Computed values

According to ensemble Monte Carlo (on r2SCAN's valleys corrected by HSE06), anti-B-sesquioxide-type Mg3N2 (bands: hse06, direction: fastest, kelvin: 600, field: 100, length: 50) has a mean velocity of electrons over their first 50 nm at 100 kV/cm and 600 K of 0.98 10⁷ cm/s and an electron mobility along the field by Monte Carlo at 600 K of 120 cm²/(V s).